{"compound": "a-HfO2 surface, F surface density 6.7 nm⁻²", "system": "reaction Hf* + 4 F* + 4 SiI4(g) → Hf vacancy + HfI4(g) + 4 SiFI3(g) at a top Hf atom (originally bonded to 5 F and 1 O), 1.19 nm² slab cell", "method": "rev-vdW-DF2//r²SCAN+rVV10", "remark": "r2SCAN+rVV10 missed its lab check on which materials etch; one patch of a glass that a learned potential made; the surface is metastable, as it has a lower form", "overall reaction energy per atom removed [eV]": 2.83}
{"compound": "ScAl", "space_group": "Pm-3m", "system": "F hopping between interstitial positions", "method": "r²SCAN + harmonic transition-state theory", "remark": "not checked against measurements", "log10 of the diffusion coefficient in m²/s at 100 °C": -21.3, "log10 of the diffusion coefficient in m²/s at 400 °C": -14.9, "log10 of the diffusion coefficient in m²/s at 800 °C": -11.9, "apparent activation energy of the diffusion coefficient at 400 °C [eV]": 1.07, "log10 D_0 (D_0 in m²/s, T = 400 °C)": -6.9}
{"compound": "adsorbed CHCHC on Al/Sc-terminated Al3Sc(111)", "method": "optB88-vdW//rev-vdW-DF2", "remark": "the same calculation in rev-vdW-DF2 missed its lab check", "ΔE_form (ref. CH4(g) and H2(g)) [eV]": 3.47}
{"compound": "TaAs", "space_group": "I41md", "system": "free-standing (100) slab, 1.21 nm thick,, 7-atomic-layer film with current flowing along [010] at 300 K", "method": "r2SCAN", "remark": "not checked against measurements; magnetic here, unlike the bulk, perhaps spuriously; functionals differ widely on its moments", "G_ball/W [G₀/nm]": 2.68, "ballistic conductance normalised to cross-sectional area [×10¹⁵ S/m²]": 0.172, "area-normalized ballistic conductance relative to bulk": 4.22, "relative conductivity σ/σ_bulk (constant-τ approximation, same τ for both)": 2.42, "majority-spin ballistic conductance fraction G_maj/(G_maj + G_min) [%]": 57}
{"compound": "gaseous InMe2(SMe2)", "system": "name: (dimethyl sulfide)dimethylindium", "method": "ωB97M-V//ωB97X-D3(BJ)", "remark": "not checked against measurements", "adiabatic electron affinity EA_ad (anion fragments into a weakly bound complex) [eV]": 1.04}
{"compound": "WBr4 adspecies on the Si termination of tetragonal WSi2(112)", "method": "r²SCAN+rVV10//rev-vdW-DF2", "remark": "the same calculation in rev-vdW-DF2 missed its lab check; the surface itself rearranges", "energy of adsorption (negative = exothermic) [eV]": -3.07, "E_form (ref. W(s), HBr(g), H2(g)) [eV]": -3.46}
{"compound": "Ta(C2H5)F4 adsorbed on the Al-terminated Al3Ta(110) surface", "method": "RPBE//rev-vdW-DF2", "remark": "the same calculation in rev-vdW-DF2 missed its lab check; some starts fell apart, so it may be short-lived", "ΔE_f [Ta(s), CH4(g), HF(g), H2(g) reference] [eV]": -3.10}
{"compound": "Zn/Ti co-substituted wurtzite AlN with cation-site fractions of 16.7% Zn and 16.7% Ti", "system": "zero stress, single Al32Zn8Ti8N48 SQS, homogeneous polarization switching via the nonpolar h-BN-like phase", "method": "PBEsol", "remark": "not checked against measurements", "transition-state energy for polarization switching, relative to the initial polar state [meV per formula unit]": 124.2, "energy difference between the reversed and initial states at fixed dopant positions [meV per formula unit]": -2.3, "P_s = ΔP/2 along the c axis [μC cm⁻²]": 128.0}